First-principles data

Crystal	Symmetry	Method	Remark	Result
magnesium gallium vanadium oxide Mg2GaVO6	R3	r²SCAN	signs depend on the cell's orientation	Pockels coefficient (r33) 25.0 pm/V; Pockels coefficient (r13) 14.4 pm/V; Pockels coefficient (r51) 6.44 pm/V; Pockels coefficient (r22) 1.54 pm/V; Pockels coefficient (r41) -0.10 pm/V; Pockels coefficient (r11) -0.03 pm/V
ZnGa2Se2S2	C2	r²SCAN	signs depend on the cell's orientation	Pockels coefficient (r52) -0.17 pm/V; Pockels coefficient (r22) -0.12 pm/V
MgCdSeS	R3m	r2SCAN and r2SCAN+rVV10	signs depend on the cell's orientation	Pockels coefficient (r33) 1.78 pm/V; Pockels coefficient (r22) -1.62 pm/V; Pockels coefficient (r13) -0.87 pm/V; Pockels coefficient (r51) -0.68 pm/V
lanthanum copper tin sulfide La3CuSnS7	P63	r²SCAN	signs depend on the cell's orientation	Pockels coefficient (r33) 1.24 pm/V; Pockels coefficient (r13) -0.52 pm/V; Pockels coefficient (r51) 0.41 pm/V; Pockels coefficient (r41) -0.19 pm/V
magnesium mercury oxide Mg3HgO4	Pmn21	r²SCAN	signs depend on the cell's orientation	Pockels coefficient (r33) 4.93 pm/V; Pockels coefficient (r13) -1.45 pm/V; Pockels coefficient (r23) -1.41 pm/V; Pockels coefficient (r42) -1.32 pm/V; Pockels coefficient (r51) -1.12 pm/V
Na3VOS3	Cmc21	r²SCAN	signs depend on the cell's orientation	Pockels coefficient (r51) -2.50 pm/V; Pockels coefficient (r42) -2.26 pm/V; Pockels coefficient (r13) -1.38 pm/V; Pockels coefficient (r33) 0.89 pm/V; Pockels coefficient (r23) -0.87 pm/V
TeSe3O	P1	r2SCAN and r2SCAN+rVV10	signs depend on the cell's orientation	Pockels coefficient (r11) 15.2 pm/V; Pockels coefficient (r32) 11.0 pm/V; Pockels coefficient (r42) 10.2 pm/V; Pockels coefficient (r22) 5.05 pm/V; Pockels coefficient (r43) 4.59 pm/V; Pockels coefficient (r62) 2.38 pm/V
GaPOS3	P1	r²SCAN	signs depend on the cell's orientation	Pockels coefficient (r12) 1.42 pm/V; Pockels coefficient (r13) -1.40 pm/V; Pockels coefficient (r11) 1.39 pm/V; Pockels coefficient (r31) 1.24 pm/V; Pockels coefficient (r43) -1.22 pm/V; Pockels coefficient (r53) 1.17 pm/V
2H-MoSeS	P63mc	r2SCAN and r2SCAN+rVV10	signs depend on the cell's orientation	Pockels coefficient (r33) 5.17 pm/V; Pockels coefficient (r51) 0.18 pm/V; Pockels coefficient (r13) 0.12 pm/V
AsPO5	P212121	r²SCAN	signs depend on the cell's orientation	Pockels coefficient (r63) -0.37 pm/V; Pockels coefficient (r52) 0.23 pm/V; Pockels coefficient (r41) 0.09 pm/V
silver zirconium selenide Ag4ZrSe4	I-42m	r2SCAN and r2SCAN+rVV10	signs depend on the cell's orientation	Pockels coefficient (r41) -1.11 pm/V; Pockels coefficient (r63) -0.82 pm/V
gallium selenide GaSe2	P1	r2SCAN and r2SCAN+rVV10	signs depend on the cell's orientation	Pockels coefficient (r51) -1.62 pm/V; Pockels coefficient (r12) 1.51 pm/V; Pockels coefficient (r53) 1.09 pm/V; Pockels coefficient (r31) 0.48 pm/V; Pockels coefficient (r33) -0.19 pm/V; Pockels coefficient (r61) 0.02 pm/V
Cu3POSe3	Cm	r²SCAN	signs depend on the cell's orientation	Pockels coefficient (r31) -6.86 pm/V; Pockels coefficient (r53) -6.79 pm/V; Pockels coefficient (r11) -2.96 pm/V; Pockels coefficient (r23) -1.26 pm/V; Pockels coefficient (r42) 1.14 pm/V; Pockels coefficient (r13) -1.04 pm/V
CdSiN2	I-42d	r²SCAN	signs depend on the cell's orientation	Pockels coefficient (r63) -0.41 pm/V; Pockels coefficient (r41) -0.26 pm/V
InAl3P4	P-43m	r²SCAN	signs depend on the cell's orientation	Pockels coefficient (r41) -1.21 pm/V
indium aluminum arsenide InAlAs2	R3m	r2SCAN and r2SCAN+rVV10	signs depend on the cell's orientation	Pockels coefficient (r33) -2.64 pm/V; Pockels coefficient (r22) 1.34 pm/V; Pockels coefficient (r51) 0.64 pm/V; Pockels coefficient (r13) 0.42 pm/V